Calculated properties

RbCu2Cl2I (P21/m) / r2SCAN meta-GGA / average distance d_avg from Rb to the 6 nearest atoms 3.349 Å